bare Cu(110), reaction Ru(tmm)(CO)3 → Ru(CO)3* + tmm* (Ru(tmm)(CO)3 = tricarbonyl(trimethylenemethane)ruthenium), 1.08 nm² cell / rev-vdW-DF2//r2SCAN+rVV10 (remark: r2SCAN+rVV10 missed its lab check on barriers; a higher saddle may lie on the way; crowded by its periodic images) / transition-state level, with the zero of energy at the separated reactants -1.75 eV